Computed values

| Formula | Symmetry | Case | Method | Remark | Result | experiment |
|---|---|---|---|---|---|---|
| Mg3Co4GaSnGe3 | P4/nmm | - | r2SCAN meta-GGA | - | compression modulus 92 GPa | - |
| Sc3Mn18Sn19 | P6/mmm, no. 191 | - | r2SCAN meta-GGA | the magnetic order is undecided | maximum local magnetic moment 3.95 Bohr magnetons; magnetic polarization J 0.00 T; magnitude of the spin polarisation of the Fermi-level density of states 0.00 %; energy advantage of parallel spin alignment over the best alternative arrangement -1 meV per magnetic atom | - |
| Ru3Nb5O16 | P1, no. 1 | - | r2SCAN meta-GGA | - | maximum local magnetic moment 0.48 Bohr magnetons; magnetic polarization J 0.04 T; magnitude of the spin polarisation of the Fermi-level density of states 97 %; energy advantage of parallel spin alignment over the best alternative arrangement 135 meV per magnetic atom | - |
| RbPb2I4Br | I4/mcm, no. 140 | (001) slab | r2SCAN+rVV10 | about 0.9 eV more on a face of like energy; the crystal distorts in a learned potential | ionization potential (semilocal DFT) 5.25 eV; depth of the conduction band minimum below the vacuum level in semilocal DFT 2.57 eV | - |
| Sr7Ag7CuCd(AsO4)8 | Cm, no. 8 | - | r2SCANh | - | formation energy -1.74 eV atom⁻¹ | - |
| CaCu5-type ThNi5 | - | (10-11) slab | r2SCAN meta-GGA | - | surface energy γ 2.19 J/m² | - |
| NaNbO3 | R3c | ion: O, by: vacancy, directions: 3 | a search for hops corrected in HSE06 (with a learned potential, which alone relaxed some or all structures) | here with no correction for the supercell's size | O vacancy migration barrier for 3D diffusion (HSE06) 0.33 eV | - |
| 2H-aluminum nitride | - | - | r2SCAN+rVV10 | - | shear elastic modulus 132 GPa; Young's modulus (Y) 328 GPa | shear modulus = 127 GPa (ceramic), Young's modulus = 350 GPa (typical value) |